DFT results

Hf/Pt(111) (single adatom, B step, triangular microfacet) by transition-state theory on RPBE with PBEsol's prefactor (remark: the same calculation in r2SCAN+rVV10 missed its lab check on barriers; a lower route may have been missed; the adatom is metastable, as it's lower once it enters or rearranges the surface) -> per-path rate constant for adatom hopping on the terrace at 25 °C 3.2e+09 s⁻¹, per-path rate constant for adatom hopping on the terrace at 100 °C 1.2e+10 s⁻¹, per-path rate constant for adatom hopping on the terrace at 250 °C 5.3e+10 s⁻¹
a single Pt adatom at a B step (with a triangular microfacet) of Co(0001) by transition-state theory on RPBE (remark: the same calculation in r2SCAN+rVV10 missed its lab check on barriers; the adatom is metastable, as it's lower once it enters or rearranges the surface) -> per-path rate constant for adatom hopping on the terrace at 25 °C 1.6e+10 s⁻¹, per-path rate constant for adatom hopping on the terrace at 100 °C 4e+10 s⁻¹